Computed values

Calculations on LaAg₃Cl₆ (R3̄) with r2SCAN+rVV10 yield an effective mass of electrons of 0.53 m0.
With r2SCAN+U, we obtain for V₂OF₅ (P1) an effective mass of electrons of 13.00 m0.